Task: estimate the r2SCAN + Landauer transport result for the Σ33 (441)[1-10] symmetric tilt grain boundary in bcc Mo (remark: this method missed its lab check; may not be converged).
Answer: RA product 0.827 fΩ m², mean electron reflectivity 49.3 % and area-normalised Landauer conductance, G/A 0.5964 ×10¹⁵ S/m²

Task: estimate the HSE06 on r2SCAN geometries result for a Zn atom (bonded to 4 O at 1.92 to 2.02 Å) (the higher in coupling of 2 such) in amorphous Ga-Zn-O with Ga:Zn = 1:2 (quenched, defect-free, sample ID 1) (remark: such values missed their lab check; a learned potential made the glass).
Answer: C_Q(⁶⁷Zn) 18.9 MHz

Task: estimate the LAK ΔSCF on r2SCAN geometries result for an O atom (neighbours Zn at 1.93 Å (which has 4 O), Zn at 1.99 Å (4 O), Zn at 2.06 Å (4 O), In at 2.15 Å (6 O); 2.69 Å from the defect) at interstitial H (charge -1; as H on metal; nearest metals Zn at 1.7 Å, Zn at 1.8 Å, In at 2.8 Å, Zn at 2.9 Å and Zn at 3.1 Å) in amorphous In-Zn oxide (In:Zn = 1:1) (remark: not checked against measurements; a learned potential made the glass; usually not the lowest form at this charge; without the cell's charged background, about 0.2 eV higher per unit of positive charge).
Answer: ΔE_B(O 1s) with respect to the pristine-film O average -0.03 eV

Task: estimate the r2SCAN + one-dimensional multiphonon theory with HSE06 coupling result for a sulfur-on-oxygen substitution (S_O) in IGZO (space group P2/m, no. 10) (with an ordered cation distribution, O site with local environment 2 Ga + 2 Zn, mean neighbour distance 1.99 Å, net spin moment 1 μB when the charge is +3 and 0 μB when it is +2, in a metastable geometry when it is +3) (remark: one charge is never the lowest (negative U); an unsure charge correction; one charge would lose its carrier to a band; other routes probably dominate; such values missed their lab check badly, and real capture can be far faster).
Answer: σ_n (direct multiphonon, 300 K, q = +3) 1.2e-24 cm²

Q: What does HSE06-D3(BJ)//r2SCAN+rVV10 give for the reaction La* + 3 Cl* + PMe3(g) → La vacancy + LaCl3(PMe3)(g) at a top La atom (originally bonded to 8 Cl) on LaCl3 surface with (10-10) orientation (1.96 nm^2 surface supercell) (remark: not checked against measurements)?
A: The net reaction energy per atom removed is 3.76 eV.

Q: What does LAK give for V_O in a TiN(001)/a-HfO2/TiN(001) stack (interface 1, a-HfO2 side, 4.3 Å from the electrode's surface plane, site bonded to 2 Hf, 8.6×10¹³ /cm²) (remark: one site in one model; only metastable here)?
A: The Bader charge transfer from defect to electrode, in electrons gained by the electrode is 0.01.

Q: What does r2SCAN ΔSCF give for an In atom (neighbours O at 2.12, 2.23, 2.25, 2.25 and 2.32 Å; H at 1.78 Å; nearest metal Zn at 3.06 Å; 1.78 Å from the defect) at interstitial H (charge -1; as H on metal; nearest metals In at 1.8 Å, In at 2.0 Å, In at 2.8 Å, In at 3.0 Å and In at 3.4 Å) in amorphous multicomponent oxide with In, Ga and Zn cations in a mole ratio of 3:1:2 (remark: not checked against measurements; a learned potential made the glass; usually not the lowest form at this charge; includes a lasting rearrangement of the glass; without the cell's charged background, about 0.2 eV higher per unit of positive charge)?
A: The ΔE_B(In 3d) with respect to the pristine-film In average is -0.15 eV.

Q: What does r2SCAN+rVV10//rev-vdW-DF2 give for the reaction SiI3N(C(CH3)(NCH(CH3)2))(CH(CH3)2)* → iPr-amd* + SiI3* on Co/Si-terminated CoSi(100) (iPr-amd: N,N'-diisopropylacetamidinate) (remark: the same calculation in rev-vdW-DF2 missed its lab check; an adsorbate has partly split; a lower, chelated state may have been missed; only an estimate, as no saddle converged; the slab's lower magnetic state isn't used)?
A: The E_a from the adsorbed reactant is 2.12 eV.

Q: What does HSE06 give for a copper interstitial defect (Cu_i) in corundum (aluminum oxide) (charge +3, spin 1, about S6 symmetry, nucleus: O with 4 Al at 1.91 to 2.12 Å and 1 Cu at 1.92 Å, 1.92 Å from the atom with the most spin, mean of 6 alike)?
A: The Fermi contact hyperfine coupling a_iso of ¹⁷O is -18.6 MHz, the ¹⁷O anisotropic hfi parameter (A∥ − a)/2 is -14.9 MHz, the ¹⁷O C_Q is -3.46 MHz, the electric field gradient asymmetry parameter is 0.84, the net unpaired spin inside the atomic Voronoi polyhedron is 0.156 electrons and the integrated s spin density inside the atomic PAW sphere is 0.006 electrons.

Task: estimate the optB86b-vdW result for a bilayer of α-In2Se3-type Ga2Se3 (fourfold side down) midway between AbBcA BcCaB and AbBcA CaAbC stacking (sites labeled bottom to top, uppercase for anions and lowercase for cations) (remark: not checked against measurements; rough, as the gap is nearly or fully closed; sensitive to the choice of valence shells).
Answer: energy relative to AbBcA BcCaB stacking 21.67 meV per unit cell and interlayer gap Δz between the interfacial atomic planes 3.283 Å

Q: What does HSE06-D3(BJ)//r2SCAN+rVV10 give for tetrakis(ethylmethylamido)hafnium adsorbed on a full inhibitor layer of trimethoxy(propyl)silane (bound by Si(nPr)(OMe)3 + H* → SiC5H13O2* + CH4O; 2.8 per nm²), less one molecule per cell, on a-SiO2 with a surface OH coverage of 4.1 per nm² (simulation cell cross-section 1.45 nm²) (remark: not checked against measurements; crowded by its periodic images; one patch of a glass that a learned potential made; the slab has a lower form)?
A: The adsorption energy of the intact molecule, negative when bound is -1.16 eV.

Task: estimate the r2SCAN-D4//ωB97X-D3(BJ) result for the gas-phase dissociation WO2(OH)(OtBu) → WO2(OtBu) + OH (remark: not checked against measurements).
Answer: BDE at 0 K 5.11 eV